Simulation summary

formula, space group, system, method, remark, result, observed
Cu2Cr3AsS8, R-3m, "neutral Cr_Cu, 28-atom cell, from the pure elements", r2SCAN, -, formation enthalpy -0.85 eV, -
In6N2P3As, Cm, "Sb_As, 1 in 4", PBEsol, -, substitution energy E_sub 0.46 eV, -
InBP2, R3m, -, OFR2, -, density of states N(E) averaged over approximately EF ± 0.4 eV 0.076 states/eV per atom, -
La4Bi2AsN2(010), C2/m, 6.2 Å film, HSE06, -, density of states N(E) averaged over approximately EF ± 0.2 eV 0.188 states/eV per atom, -
Ni2CuAl2(11-20), P3m1, 4.0 Å film, r2SCAN, -, surface energy per unit area 1.71 J m⁻², -
AgZn2Ga(11-20), R3m, 5.8 Å film, PBEsol, -, avg. NN distance rNN 2.582 angstrom; distance between the top and bottom atomic planes of the slab 4.575 angstrom; closest atom–atom distance 2.557 angstrom, -
shcherbinaite (V2O5), -, -, r2SCAN, -, lattice constant a 3.541 angstrom; unit-cell edge length b 11.52 angstrom; lattice parameter c 4.373 angstrom; mass density 3.386 g/cc; avg. NN distance rNN 1.687 angstrom; closest atom–atom distance 1.573 angstrom, "a = 11.52 Å (oP14, on the paper's own axes), density 3.357 g/cm³"
W3RhB3, Cmcm, "neutral W_Rh, 42-atom cell, from the pure elements", r2SCAN-L, doubtful: it includes the strain energy of another functional's geometry, formation enthalpy 1.13 eV, -
A15 Cr3Ge, -, "Ni_Ge, 1 in 8", LDA, doubtful: it includes the strain energy of another functional's geometry, substitution energy E_sub 0.81 eV, -
Na2GeS3, P2_1/c, "Ga_Ge, 12.5% Ga", PBEsol, "doubtful: the moment doesn't fit the electron count, so bands are partly filled on this k-mesh", total spin moment per cell 0.747 Bohr magnetons; largest local spin magnetic moment μ_spin 0.152 Bohr magnetons, -
A15 Nb3Ir, -, -, v2-sregTM, -, density of states N(E) averaged over approximately EF ± 0.4 eV 0.757 states/eV per atom, -
MgRuFeP2, I-4m2, "Co_Ru, 1 in 5", r2SCAN, -, density of states N(E) averaged over approximately EF ± 0.4 eV 0.470 states/eV per atom, -
Pd3AuCu, C2/c, -, SevenNet-0 (machine-learned potential), -, enthalpy of formation -0.08 eV per atom, -
InGeI3, Cmcm, -, LDA, -, orientationally averaged effective hole mass (harmonic average) 0.766 m_e, -
Zr4InC2S, P-6m2, "neutral V_S, 32-atom cell, from the pure elements", HSE06, doubtful: it includes the strain energy of another functional's geometry, formation enthalpy 4.45 eV, -
CsAsH2, Cm, -, TPSSh, -, calculated largest energy gap near the Fermi level 2.625 eV; calculated gap between the highest occupied and lowest unoccupied levels 2.625 eV, -